First-principles data

Q: What does PET-MAD-S 1.6 (machine-learned potential) give for Cs2AgBiSb2 [#115]?
A: The volume is 39.9 Å³/atom.

Task: estimate the r2SCAN result for TiSiC2 [P3m1].
Answer: volume 11.7 Å³/atom

Q: What does r2SCAN give for a sheet of germanium diselenide?
A: The ionization energy is 5.95 eV.

Q: What does HSE06@PBE give for HfGeSi2N4O2 [P1]?
A: The calculated energy band gap is 5.11 eV.

Task: estimate the PBE result for Hf2Ti2AlN3 [P63/mmc] (+2% biaxial strain in the (0001) plane, other dimensions held).
Answer: average DOS within approximately ±0.4 eV of the Fermi level 0.329 states/eV per atom, E_strain 13.49 meV per atom and mean in-plane stress (negative in compression) 8.268 GPa

Task: estimate the PBEsol result for ordered CrHf0.5Ti0.5N2 [#10] (under +1.2% shear between [100] and [010]) (remark: doubtful).
Answer: calculated energy band gap 0.00 eV

Task: estimate the r2SCAN result for fcc tin (+1.2% uniaxial strain parallel to [111]).
Answer: calculated energy band gap 0.00 eV
Measurements on unstrained Sn (phase not stated) find a band gap of 0 eV (a metal, no gap).

Task: estimate the r2SCAN+rVV10 result for ordered In0.625Ga0.375Se0.75S0.25 [#156] (-0.8% uniaxial strain parallel to [0001]).
Answer: calculated energy band gap 0.85 eV